Computed values

- rhombohedral Ag4Cd2Al3 (No. 160): DFT (r2SCAN) total magnetic moment per atom 0.0 μ_B/atom
- rhombohedral Zr4O2N3 (No. 166): DFT (r2SCAN) total magnetic moment per atom 0.0 μ_B/atom
- orthorhombic Cu5Au3Te (No. 63): DFT (r2SCAN) total magnetic moment per atom 0.0 μ_B/atom
- WNiP2 (P63/mmc): DFT (r2SCAN) total magnetic moment per atom 0.0 μ_B/atom
- monoclinic HgSn3SbAs (No. 11): r2SCAN+rVV10 total magnetic moment per atom 0.0 μ_B/atom
- orthorhombic Co12Ni9Te4 (No. 25): DFT (r2SCAN) (remark: the magnetic order is undecided) total magnetic moment per atom 1.1 μ_B/atom
- Ba4C7 (P212121): r2SCAN+rVV10 total magnetic moment per atom 0.0 μ_B/atom
- CsTi2OTe2 (P4/mmm): r2SCAN+rVV10 total magnetic moment per atom 0.0 μ_B/atom
- rhombohedral Na6O(CO3)2 (No. 148): DFT (r2SCAN) total magnetic moment per atom 0.0 μ_B/atom
- FeGaCrO4 (Imma): r2SCAN+U total magnetic moment per atom 0.0 μ_B/atom
- SrH2S4 (P-1): rev-vdW-DF2 total magnetic moment per atom 0.0 μ_B/atom
- monoclinic CsLi3Si4O10 (No. 12): r2SCAN+rVV10 total magnetic moment per atom 0.0 μ_B/atom
- cubic VMnCo2 (No. 225): DFT (r2SCAN) total magnetic moment per atom 1.5 μ_B/atom
- tetragonal Fe3Co3B2Te (No. 132): DFT (r2SCAN) total magnetic moment per atom 1.3 μ_B/atom
- rhombohedral Nb4S9 (No. 160): r2SCAN+D4 total magnetic moment per atom 0.0 μ_B/atom
- tetragonal SrLa2Al3O9 (No. 123): DFT (r2SCAN) (remark: the magnetic order is undecided) total magnetic moment per atom 0.1 μ_B/atom
- cubic Hf10Ta6C15 (No. 229): DFT (r2SCAN) total magnetic moment per atom 0.0 μ_B/atom
- rhombohedral CsSiF5 (No. 160): r2SCAN+rVV10 total magnetic moment per atom 0.0 μ_B/atom
- tetragonal Ti2GaGe (No. 123): DFT-LDA total magnetic moment per atom 0.0 μ_B/atom
- Ni3Pt13 (Amm2): DFT (r2SCAN) total magnetic moment per atom 0.4 μ_B/atom
- rhombohedral Ga2TeSe (No. 160): r2SCAN+rVV10 total magnetic moment per atom 0.0 μ_B/atom
- CuHf2N3 (R-3m): DFT (r2SCAN) total magnetic moment per atom 0.0 μ_B/atom
- cubic Pd3Tl3Bi4 (No. 220): r2SCAN+rVV10 total magnetic moment per atom 0.0 μ_B/atom
- cubic SrCuSi (No. 198): DFT (r2SCAN) total magnetic moment per atom 0.0 μ_B/atom